First-principles data

When the (100) surface of LaScF6 (space group Fm-3m) (ending in F over LaScF4, from the bulk band edges) is calculated with DFT-HSE06, the electron affinity (EA) is 2.86 eV.

When N on the O site (N_O) in Ag2SiO3 (silver metasilicate) (space group P212121, no. 19) (Wyckoff site 4a, x = 0.2, y = 0.65, z = 0.71) is calculated with DFT-HSE06, the trap level Et − Ev (+/0) is 0.25 eV, the trap depth Ec − Et (+/0) is 1.76 eV, the trap level Et − Ev (0/-) is 1.03 eV and the trap depth Ec − Et (0/-) is 0.98 eV.

When the (001) surface of UFe2Si2 (space group I4/mmm) (ending in U over Si) is calculated with DFT-r2SCAN, the E_vac − EF is 2.23 eV.

We ran DFT-HSE06 on the (10-11) surface of Cs3(B12H12)Br (space group R-3m) (ending in half a plane of Cs2Br over H, from the bulk band edges) and found that its ionization potential is 6.30 eV.

When V on Sc's site in ScTaO4 (space group Pnc2) is calculated with r²SCAN with HSE06 band edges (remark: further charges may be stable), the trap level Et − Ev (2+/+) is 2.23 eV, the trap depth Ec − Et (2+/+) is 3.01 eV, the trap level Et − Ev (+/0) is 2.88 eV, the trap depth Ec − Et (+/0) is 2.36 eV, the trap level Et − Ev (0/-) is 4.21 eV and the trap depth Ec − Et (0/-) is 1.03 eV.

When the (114) surface of BaSr15 (space group P4/mmm) (ending in BaSr15 over BaSr15) is calculated with DFT-r2SCAN, the surface energy is 0.32 J/m².

We ran r²SCAN with HSE06 band edges on C on the N site (C_N) in Sr5Ge2N6 (space group C2/c, no. 15) (8f lattice site located at 0.22, 0.07, 0.44) and found that its emission FWHM at 300 K for hole capture in charge state -1 is 0.47 eV.

When a neutral Mo vacancy in Ti3MoN4 (space group Pm-3m) (Mo-rich) is calculated with DFT-r2SCAN (remark: Another defect let the crystal relax to a form that is 8 meV per atom lower, so the crystal may be unstable, though in a metal so small a gain may come from the sampling of k-points), the unrelaxed defect formation energy is -0.16 eV and the change in total magnetic moment is 0.0 Bohr magnetons.

When the Mg vacancy (V_Mg) in MgSeO4 (magnesium selenate) (space group Cmcm, no. 63) is calculated with r²SCAN with HSE06 band edges, the unpaired electron count at charge +2 is 2, the unpaired electron count at charge 0 is 2, the unpaired electron count at charge -1 is 1 and the unpaired electron count at charge -2 is 0.00.

When the (110) surface plane of Ba4Zr3TiO12 (space group I4mm, no. 107) (terminated by half a layer of O over Ba2Zr2O2, from the bulk band edges) is calculated with DFT-HSE06, the ionization potential is 6.96 eV.

We ran DFT-HSE06 on Zn2(TeO3)Cl2 (space group Pccn, no. 56) and found that its calculated band gap energy Eg of the free-standing monolayer is 5.13 eV.

We ran DFT-r2SCAN on the (0001) surface of LuIr3B2 (space group P6/mmm) (ending in 3 Ir over LuB2) and found that its E_vac − EF is 5.35 eV.

We ran DD-RSH-CAM on the N vacancy (V_N) in SrSiN2 (space group P21/c, no. 14) (4e Wyckoff site, (x, y, z) = (0.29, 0.09, 0.92)) (remark: further charges may be stable) and found that its trap level Et − Ev (3+/2+) is 0.82 eV, its trap depth Ec − Et (3+/2+) is 4.02 eV, its trap level Et − Ev (2+/+) is 1.10 eV, its trap depth Ec − Et (2+/+) is 3.74 eV, its trap level Et − Ev (+/-) is 3.60 eV and its trap depth Ec − Et (+/-) is 1.24 eV.

We ran DFT-r2SCAN on the (101) surface of Fe5SiB2 (space group I4/mcm) (ending in B over Fe and, on the other side, ending in Fe over Si) and found that its avg. surface energy γs is 2.59 J/m² and its mean tensile surface stress τ (in-plane average) is 2.2 N/m.

When the (10-11) surface plane of ordered Hf0.25Zr0.75N (space group R-3m, no. 166) (terminated by half a layer of N over Zr, N, Zr, N and Hf) is calculated with DFT-r2SCAN, the E_vac − EF is 4.02 eV.

We ran r²SCAN with HSE06 band edges on the Hf vacancy (V_Hf) in Ba3Hf2O7 (space group I4/mmm, no. 139) and found that its unpaired electron count at charge -3 is 1 and its unpaired electron count at charge -4 is 0.00.

We ran r²SCAN+rVV10 with HSE06 band edges on N on S's site in YPSe3S (space group P-1) and found that its trap level Et − Ev (0/-) is 0.94 eV and its trap depth Ec − Et (0/-) is 1.21 eV.

We ran DFT-HSE06 on a random substitutional alloy of Ca4Bi0.467P1.533O (space group I4/mmm, no. 139) and found that its calculated band gap Eg is 1.79 eV.

When the (01-1) surface plane of Yb2(C2O4)(HPO3)2·4H2O (space group P-1, no. 2) (terminated by H over OH) is calculated with DFT-r2SCAN, the surface relaxation Δz of the outer H atoms (relative to the slab center, outward positive) is -0.84 angstrom.

When the (10-11) surface plane of Nb7S8 (space group P3m1, no. 156) (terminated by S over S and Nb3S and, on the other side, terminated by 2 S over Nb) is calculated with DFT-r2SCAN, the avg. surface energy γs is 0.87 J/m² and the mean tensile surface stress τ (in-plane average) is 1.3 N/m.

When Sb on Ga's site in InGa2Sb3 (space group Cc) (site 4a at 0.0 0.42 -0.0) is calculated with r²SCAN+rVV10 with HSE06 band edges, the unpaired electron count at charge +2 is 0.00, the unpaired electron count at charge +1 is 1 and the unpaired electron count at charge 0 is 0.00.

When the neutral Co vacancy (V_Co) in χ-WCo3 (in the cobalt-rich limit) is calculated with DFT-r2SCAN, the energy of formation is 2.06 eV.

When N on S's site in KTbS2 (space group R-3m) is calculated with r²SCAN+rVV10 with HSE06 band edges, the PL band width W(300 K) for electron capture by the 0 state is 0.47 eV.

We ran r²SCAN with HSE06 band edges on Cl on the O site (Cl_O) in ferroelectric orthorhombic zirconium dioxide (Wyckoff site 4a, x = 0.13, y = 0.43, z = 0.36) (remark: further charges may be stable) and found that its emission FWHM at 300 K for hole capture in charge state 0 is 0.55 eV.

We ran DFT-r2SCAN on the (010) surface plane of Sc2Se3 (scandium(III) selenide) (space group C2/c, no. 15) (terminated by ScSe2 over Sc2Se2, from the bulk band edges) and found that its ionization potential is 5.48 eV.

When MnPt3Se8 (space group R-3m, no. 166) is calculated with DFT-HSE06, the calculated band gap energy Eg of the free-standing monolayer is 1.01 eV.

We ran DD-RSH-CAM on Sr on the Si site (Sr_Si) in 4H-silicon carbide (space group P63mc, no. 186) (Wyckoff site 2a, x = 0, y = 0, z = 0) and found that its trap level Et − Ev (-/2-) is 2.02 eV and its trap depth Ec − Et (-/2-) is 1.34 eV.

We ran DFT-HSE06 on C on O's site in BaAg2O2 (space group I41/amd) (remark: further charges may be stable) and found that its trap level Et − Ev (0/-) is 2.29 eV, its trap depth Ec − Et (0/-) is 0.77 eV, its trap level Et − Ev (-/2-) is 2.78 eV and its trap depth Ec − Et (-/2-) is 0.28 eV.

When SrSnO2 (space group Pmmn, no. 59) is calculated with r²SCAN+rVV10, the E_vac − E_CBM (monolayer) is 4.10 eV, the layer thickness between outermost atomic planes is 5.36 angstrom, the d_interlayer (bulk) is 7.27 angstrom and the minimum interatomic separation between neighbouring layers is 3.79 angstrom.

When the (100) surface plane of Bi5Nb3O15 (space group Pnc2, no. 30) (terminated by half a layer of Bi over O and, on the other side, terminated by half a layer of Bi over 2 O) is calculated with r²SCAN+rVV10, the mean tensile surface stress τ (in-plane average) is 1.2 N/m.

We ran DFT-HSE06 on Al on the Ge site (Al_Ge) in beta-germanium(IV) sulfide (space group P21/c, no. 14) (4e Wyckoff site, (x, y, z) = (0.17, 0.69, 0.78)) and found that its trap level Et − Ev (+/0) is 0.55 eV, its trap depth Ec − Et (+/0) is 2.92 eV, its trap level Et − Ev (0/-) is 0.60 eV and its trap depth Ec − Et (0/-) is 2.87 eV.

When the (110) surface of Mn3AuN (space group Pm-3m) (ending in half a plane of Mn over MnAuN) is calculated with DFT-r2SCAN, the sphere-integrated magnetisation of the outermost manganese atoms is 3.61 Bohr magnetons.